DFT results

r²SCAN+U and HSE06 run on CrAl2F9 in P-3m1, trigonal finished: low-frequency dielectric constant = 4.8
r²SCAN+rVV10 run on CuYCaTe3 in P21/m, monoclinic finished: RMS atomic displacement (Ca, a axis, 298 K) = 0.120 angstrom, r.m.s. amplitude of vibration of calcium parallel to the b axis at 298 K = 0.102 angstrom, u_rms,∥c(Ca, 298 K) = 0.136 angstrom, RMS atomic displacement (Y, a axis, 298 K) = 0.104 angstrom, r.m.s. amplitude of vibration of yttrium parallel to the b axis at 298 K = 0.093 angstrom, u_rms,∥c(Y, 298 K) = 0.113 angstrom